DFT results

Sc2ZrPd [P4/mmm] was studied in HSE, where its density of states within about 0.4 eV of the Fermi level equals 0.824 states/eV per atom.